Simulation summary

crystal; symmetry; case; method; result
zinc-blende GaAs; F4̄3m; hydrogen interstitial (Hᵢ); DD-RSH-CAM; "distance from the H atom to its nearest neighbour, As (charge +1) 1.50 Å; distance from the H atom to its nearest neighbour, Ga (charge -1) 1.69 Å"
monoclinic As2Se3; P21/c; H on Se's site, on the 4e site with 2 As neighbours at a mean 2.41 Å; DD-RSH-CAM; "distance from the H atom to its nearest neighbour, As (charge +1) 1.52 Å; displacement of the H atom from the lattice site (charge +1) 0.86 Å; distance from the H atom to its nearest neighbour, As (charge 0) 1.53 Å; displacement of the H atom from the lattice site (charge 0) 0.92 Å; distance from the H atom to its nearest neighbour, As (charge -1) 1.53 Å; displacement of the H atom from the lattice site (charge -1) 1.22 Å"
zinc-blende InAs; -; hydrogen interstitial (Hᵢ); DD-RSH-CAM; distance from the H atom to its nearest neighbour, As (charge +1) 1.50 Å